Calculated properties

| compound | space group | case | method | remark | result |
|---|---|---|---|---|---|
| gaseous Ru(dmpd) | - | name: (2,4-dimethylpentadienyl)ruthenium | ωB97X-D3(BJ) | - | zero-point energy correction 4.366 eV |
| the reaction SiBrI* → SiI* + Br* on Si/Ti-terminated C54-TiSi2(131) (axes a < b < c) | - | - | harmonic transition-state theory on rev-vdW-DF2 | this method missed its lab check on barriers; the surface itself rearranges; a lower minimum than the products' lies just after the saddle; the barrier may be far too high, as the path may not begin at the reactant's lowest pose; the saddle is mainly another motion than the bond's breaking | log10 of the reverse rate constant in s⁻¹ at 300 °C, per site at unit coverages 6.1 |
| α-cristobalite SiO2(101) with 4.9 Q³ silanols/nm² | - | C atom (in C10H25HfN2O; bonded to 3 H and N; C-N 1.44 Å) of the adsorbed product of the step O-Hf(NEtMe)3* + tBuOH → O-Hf(NEtMe)2(OtBu)* + HNEtMe (earlier: Hf(NEtMe)4 binds at O-H and loses NEtMe as HNEtMe), areal coverage of 0.61 per square nanometer | PBEsol ΔSCF on r2SCAN+rVV10 geometries | its lab check passed, but had no case like this; the product may have lower forms | C 1s XPS peak position on a binding-energy scale zeroed at the adsorbate-free surface's vacuum level and calibrated with one measured line 290.58 eV |
| IGZO | P2/m, no. 10 | Tc replacing Ga, Ga and Zn ordered in rows, charge +2, spin 1, about Cs symmetry, nucleus: O with 1 Tc at 1.78 Å and 2 Zn at 2.09 Å, 1.78 Å from the atom with the most spin | DD-PBE0 on HSE06 geometries | - | ¹⁷O isotropic hyperfine coupling constant -4.13 MHz; uniaxial hyperfine constant b of the oxygen-17 nucleus (A∥ = a + 2b) -11.8 MHz; ¹⁷O nuclear quadrupole coupling e²Qq/h 5.76 MHz; site spin magnetisation (Voronoi-cell integration) 0.109 electrons |
| surface reaction CH3CHNHCH3_ads → CH3CNHCH3_ads + H_ads on single-crystal Ru(10-15) | - | - | rev-vdW-DF2 | - | transition-state C–H bond length for the bond being broken 1.57 Å; imaginary frequency of the transition state (magnitude, rigid slab) 826 cm^-1; Bader charge on the adsorbate in the transition state (net) -0.09 e; ZPE(TS) − ZPE(reactant state) -0.16 eV |
| zircon-type HfSiO4 | - | C interstitial defect (C_i) | DD-RSH-CAM | - | nearest-neighbour distance d_NN of C (neighbour: O), charge +4 1.23 Å; nearest-neighbour distance d_NN of C (neighbour: O), charge +2 1.28 Å; nearest-neighbour distance d_NN of C (neighbour: O), charge 0 1.24 Å; nearest-neighbour distance d_NN of C (neighbour: O), charge -1 1.38 Å; nearest-neighbour distance d_NN of C (neighbour: O), charge -2 1.48 Å |
| subsurface interstitial B under the stepped Mo(321) surface | - | 1.8 B atoms/nm², most stable site up to 2.15 Å deep | rev-vdW-DF2 | - | perpendicular height of boron measured from the outermost atoms of the clean surface -2.51 Å; nearest-neighbor B–Mo distance 2.03 Å; Bader effective charge of B -0.85 e |
| amorphous In2O3 | - | O atom (bonded to 4 In; to 3 In without the defect; 2.47 Å from the defect) at interstitial H (charge -1; as H on metal; nearest metals In at 1.9 Å, In at 1.9 Å, In at 2.6 Å, In at 2.6 Å and In at 3.8 Å) | HSE06 on r2SCAN geometries | such values missed their lab check; a learned potential made the glass; usually not the lowest form at this charge | C_Q(¹⁷O) -2.58 MHz |
| EtSH adsorbed on amorphous Al2O3 with 7.2 OH per nm² | - | coverage 0.90 per nm², intact | r2SCAN+rVV10 | not checked against measurements; one small patch, and a learned potential made the glass; the surface is metastable, as it has a lower form | electronic adsorption energy ΔE_ads, exothermic negative -0.85 eV |
| amorphous In-Ga-Zn oxide (In:Ga:Zn = 1:3:6) | - | O atom (bonded to 1 Ga and 3 Zn; 2.38 Å from the defect) at an O vacancy (charge +2; the missing O was bonded to 1 Ga and 3 Zn; nearest metals Zn at 2.1 Å, Zn at 2.4 Å, Ga at 2.5 Å, Ga at 2.9 Å and Zn at 3.2 Å) | r²SCAN | not checked against measurements; a learned potential made the glass; the structure isn't a minimum in HSE06; includes a lasting rearrangement of the glass; without the cell's charged background, about 0.2 eV higher per unit of positive charge; with the core hole its sign may differ | initial-state O 1s binding energy relative to the average for oxygen in the defect-free film 0.24 eV; initial-state chemical shift of the O 1s XPS binding energy from the same atom's defect-free value 0.07 eV |
| amorphous Si2N2O surface terminated with 1.7 NH2, 3.4 OH and 3.4 NH groups per nm² | - | reaction OH* + BuSH → SBu* + H2O (BuSH = butanethiol), 1.18 nm² surface unit cell, gas-phase pressure of 10 Pa | transition-state theory on rev-vdW-DF2//r2SCAN+rVV10 | this method missed its lab check on sticking probabilities; its edge-sharing tetrahedra may be unusually reactive; one patch of a glass that a learned potential made; the slab has a lower form; with estimated vibrations | log10 of net reaction events per site per second at 150 °C, disregarding competing reactions -12.7; log10 of net reaction events per site per second at 250 °C, disregarding competing reactions -10.5; log10 of net reaction events per site per second at 350 °C, disregarding competing reactions -9.1; log10 of net reaction events per site per second at 450 °C, disregarding competing reactions -8.0 |
| amorphous InGaO_x (In/Ga = 1/1) | - | O atom (bonded to 1 In and 2 Ga at 1.80 to 2.14 Å), defect-free, melt-quenched sample 4 | r2SCAN with semicore states | such values missed their lab check; a learned potential made the glass | C_Q(¹⁷O) 5.93 MHz |
| aqueous conversion of [Hf(O2)(OH)4(H2O)]²⁻ (distorted pentagonal bipyramidal, singlet, ligand bound by 2 O) to [Hf(O2)(OH)4]²⁻ (trigonal prismatic, singlet, ligand bound by 2 O) | - | balanced by liquid water; ligand, in any protonation state: peroxide | LC-ωPBE-D3(BJ)/SMD//B3LYP-D4 with no outer waters | not checked against measurements | ΔG⦵ at 25 °C -10.7 kJ/mol |
| polar orthorhombic (Pca21) HfO2 with Sm on 12.5% of the cation sites and compensating vacancies on 3.12% of the O sites | - | stress-free, one Hf28Sm4O62 SQS, homogeneous ferroelectric reversal, oxygen shifting across the cation planes via the Pbcm phase | r2SCAN+rVV10 | - | mean anion shift relative to the cation sublattice 0.754 Å; effective anion charge averaged over the switching path -2.02 e |
| gas-phase reaction ZnCl(OMe) → ZnCl + OMe | - | - | PBE0-D3(BJ) | - | Zn-O internuclear distance to the outgoing ligand in the undissociated reactant 1.752 Å; sum of Wiberg-Mayer bond orders to the leaving ligand 0.47; relaxed force constant of the dissociating bond 369 N/m; sum of Bader atomic charges over the leaving ligand in the reactant -0.61 e; unrelaxed electronic dissociation energy 337 kJ/mol |
| gaseous BCl2(OH2) | - | name: aquadichloroboron | ωB97M-V without VV10//ωB97X-D3(BJ) | not checked against measurements | static electronic polarizability (α_xx + α_yy + α_zz)/3 8.68 Å3 |
| carbon-doped oxide (SiCOH) with one CH3 per Si (amorphous Si22C22O33H66 model) | - | reaction Si-O + HCl → Si-Cl + H-O of one molecule with one Si-O bond, one representative Si–O–Si bridge (angle 149°, bond to be broken 1.61 Å), attacked Si linked to 3 O and 1 C, leaving O to 2 Si, molecule alongside but not yet reacted | r2SCAN+rVV10 | the glass is a bond-switching model | distance of the departing oxygen atom from the attacked silicon atom 1.60 Å; d(Si–Cl) between the attacked atom and the Cl from the molecule 4.20 Å; distance between the Cl of the molecule and the transferred H 1.31 Å; d(O_leaving–H_transferred) 3.57 Å |
| wurtzite ZnO | P63mc | Ru on Zn's site, charge +3, spin 1/2, about Cs symmetry, nucleus: O with 1 Ru at 1.84 Å and 3 Zn at 2.12 to 2.17 Å, 1.84 Å from the atom with the most spin, mean of 2 alike | HSE | - | ¹⁷O isotropic hyperfine coupling constant -2.65 MHz; uniaxial hyperfine constant b of the oxygen-17 nucleus (A∥ = a + 2b) -6.92 MHz; ¹⁷O nuclear quadrupole coupling e²Qq/h 6.50 MHz; η 0.80; site spin magnetisation (Voronoi-cell integration) 0.013 electrons; local p-channel spin population (PAW-sphere projection) 0.004 electrons |
| TiN(111), with a full layer of O in the places of the next N, and H on one O in three | - | reaction OH* + BuPO3H2 → O2P(OH)Bu* + H2O (BuPO3H2 = butylphosphonic acid), 0.93 nm² cell, gas at 10 Pa | transition-state theory on rev-vdW-DF2//r2SCAN+rVV10 | this method missed its lab check on sticking probabilities; from a constrained structure, not a true saddle; with estimated vibrations | Arrhenius activation energy of the reaction from the adsorbed state at 250 °C 2.51 eV; base-10 logarithm of the unimolecular rate constant from the adsorbed state in s⁻¹ at 250 °C -12.9; log10 of the probability of reaction per gas-surface collision at 250 °C -18.3 |
| Al(110) + 6.7 Br/nm² (adsorbed on the bare surface) | - | reaction HBr(g) → Br(surface) + 1/2 H2(g), simulation cell with a 0.90 nm² cross-section parallel to the surface | RPBE//r2SCAN+rVV10 | r2SCAN+rVV10 missed its lab check | mean ΔE_rxn from zero up to this coverage -1.15 eV |
| short-circuited Pt(111)/wurtzite Al0.67Sc0.33N(0001)/Pt(111) capacitor | - | 8 cation planes thick, ordered alloy with zigzag chains of the rarer cation, fcc Pt strained to fit the film, abrupt single-domain model, with 1/3 H added for each outermost cation at its top interface, polarized toward the top interface, planes counted from the interface that the polarization points away from | r2SCAN+rVV10 | not checked against measurements | average Bader charge of the cations in cation plane 7 2.23 e; average Bader charge of the cations in cation plane 8 2.19 e |
| gaseous TaF4(OiPr) | - | name: tetrafluoro(isopropoxo)tantalum | ωB97M-V//ωB97X-D3(BJ) | - | positive-ion energy change on relaxing from the neutral's geometry -1.64 eV |
| surface reaction CH(ad) → C(ad) + H(ad) on Rh(111) with coadsorbed iodine at 6.0 atoms/nm² | - | 1.01 nm² of surface per periodic cell | r2SCAN+rVV10//rev-vdW-DF2 | not checked against measurements; the slab's lower magnetic state isn't used | ΔE_r (each adsorbed species calculated separately) 0.63 eV |
| wurtzite GaN with Y on 8.33% of the cation sites | - | (0001) film at +2% biaxial strain, one quasi-random Ga44Y4N48 cell | r²SCAN | not checked against measurements | static dielectric constant perpendicular to c at fixed strain 10.86; low-frequency dielectric constant for E ∥ c, clamped cell 12.12 |